Simulation summary

formula, space group, case, method, remark, net spin on the atom (in its Voronoi cell) [electrons]
4H-SiC, P63mc, "chlorine-on-carbon substitution adjacent to a vanadium-on-silicon substitution, 4H polytype, charge +3, spin 1/2, on the quasi-cubic site of C and the quasi-cubic site of Si, about Cs symmetry, nucleus: V with 4 C at 1.88 to 2.22 Å, 1 Cl at 2.47 Å and 3 Si at 2.57 to 2.62 Å, part of the defect and with the most spin", DD-PBE0 on HSE06 geometries, -, 0.924
monoclinic HfO2, -, "scandium–copper complex (Sc(Hf)–Cu(i)), charge -1, spin 1/2, about C1 symmetry, nucleus: Sc with 7 O at 2.11 to 2.31 Å and 1 Cu at 2.58 Å, part of the defect, 2.58 Å from the atom with the most spin", DD-PBE0 on HSE06 geometries, this charge is never the stable one, 0.005